Calculated properties

| compound | space group | case | functional | remark | result |
|---|---|---|---|---|---|
| PtCu3 | Pm-3m | Fe substituting for Cu, 1 in 24 | SOGGA | - | density of states within about 0.4 eV of the Fermi energy 0.465 states/eV per atom; spin polarization near the Fermi level -13.28 %; total magnetization of the cell 4.037 μB; maximum local spin moment 3.079 μB |
| Ca$_{4}$PdAg | P4/mcc, tetragonal | substitutional Zn on the Pd site, 1 in 4 | PET-OMat-S (machine-learned potential) | - | energy of substitution 0.98 eV |
| HfZr$_{2}$TiN$_{4}$ | P4mm, tetragonal | (110) face, 6.7 Å film | GGA-PBEsol | - | surface energy σ 1.54 J/m2 |
| Ta3Mo3C4N2 | P2 | - | DFT-LDA | doubtful: it includes the strain energy of another functional's geometry | formation energy -0.75 eV per atom |
| Ti$_{4}$CSb$_{2}$P | P$\bar{3}$m1, trigonal | neutral C-site vacancy, 32-atom cell | GGA-PBEsol | - | density of states within about 0.4 eV of the Fermi energy 0.659 states/eV per atom |
| MgZn$_{5}$S$_{4}$Se$_{2}$ | P3m1, trigonal | - | r²SCAN | - | unit-cell parameter a 3.897 angstrom; c-axis lattice parameter 19.23 angstrom |
| MgAg$_{2}$SiSe$_{4}$ | I$\bar{4}$2m, tetragonal | - | r²SCAN | - | unit-cell parameter a 5.765 angstrom; c-axis lattice parameter 12.10 angstrom |
| Ca$_{2}$Ag$_{4}$ZnAl$_{3}$ | P$\bar{4}$m2, tetragonal | neutral Ag-site vacancy (site 3 of 3), 30-atom cell | r²SCAN | - | density of states within about 0.4 eV of the Fermi energy 0.459 states/eV per atom |